Calculated properties

Crystal	Space group	Method	Highest polar LO phonon frequency [cm⁻¹]
monoclinic Cu1 Fe1 O6 Y2	#14	r2SCAN+U and HSE06	632
Ni3VO4(AsO4)	C2/m	r2SCAN+U and HSE06	924
monoclinic Ag1 F5 Ru1	#15	r2SCAN and HSE06	676
monoclinic Hf3 Mn2 S8	#12	r2SCAN and PBEsol+U	367
kurgantaite (SrCaB<sub>5</sub>O<sub>9</sub>Cl·H<sub>2</sub>O)	-	r²SCAN	3503
orthorhombic Au1 O3 Sc1	#65	r²SCAN	725
hexagonal Te2 W1	#187	r2SCAN and r2SCAN+rVV10	247
Ag2CrS2F	P-3m1	r2SCAN and PBEsol+U	342